Calculations on a substitutional iridium impurity at the lead site in tetragonal PbSe₂ (space group I4/mcm) (1/8 substitution) with DFT-r2SCAN yield an energy of substitution of 2.34 eV.
Calculations on Hf substituting for Ti in TiCoSi (space group P-62m) (1 in 9) with DFT-r2SCAN yield an energy of substitution of 0.11 eV.
Calculations on S substituting for O (site 1 of 2) in CaZn2TeO6 (space group R3) (1 in 24) with DFT-PBEsol (remark: doubtful: the cell isn't fully relaxed) yield an energy of substitution of 2.66 eV.
With MS0, we obtain for a substitutional tin impurity at the arsenic site (site 4 of 4) in monoclinic ordered In₀.₈₇₅Ga₀.₁₂₅As (space group P2) (1/16 substitution) (remark: doubtful: it includes the strain energy of another functional's geometry) an energy of substitution of 1.33 eV.
With r2SCAN+rVV10, we obtain for Cu substituting for B (6-fold site) in MgB4 (space group Pnma) (1 in 32) an energy of substitution of 2.97 eV.
With DFT-HSE06, we obtain for a substitutional nitrogen impurity at the oxygen site (site 2 of 5) in orthorhombic Y₃WO₇ (space group C222₁) (1/28 substitution) (remark: doubtful: it includes the strain energy of another functional's geometry) an energy of substitution of 1.63 eV.
With DFT-HSE06, we obtain for Br substituting for Po in Ra2CuPoO6 (space group Fm-3m) (1 in 4) (remark: doubtful: it includes the strain energy of another functional's geometry) an energy of substitution of 3.00 eV.
Calculations on a substitutional lead impurity at the scandium site in wolframite-type ScTaO₄ (1/4 substitution) with rev-vdW-DF2 (remark: doubtful: it includes the strain energy of another functional's geometry) yield an energy of substitution of 7.94 eV.